PbCdS₂ (space group P3m1) (at 3 GPa) was studied in PBE, where its unit-cell edge length a equals 4.144 Å, its length of lattice vector c equals 7.713 Å, its density ρ equals 5.554 g/cc, its average nearest-neighbor distance ⟨dNN⟩ equals 2.588 Å, its shortest S–neighbor distance in the first coordination shell equals 2.518 Å and its maximum distance from S to its first-shell neighbors equals 2.748 Å.
Within r2SCAN, ordered Ge₀.₅Si₂Sn₀.₅C₂ (space group P3m1) (remark: doubtful: it includes the strain energy of another functional's geometry) is found to have a formation energy per atom of 0.26 eV atom⁻¹.
Within PET-OMat-S (machine-learned potential), Fe2TeSe (space group R-3m) is found to have a formation energy per atom of 0.17 eV atom⁻¹.
Within PBEsol, ZrNiAl-type YPdAl is found to have a DOS near EF (about ±0.2 eV) of 0.727 states/eV per atom.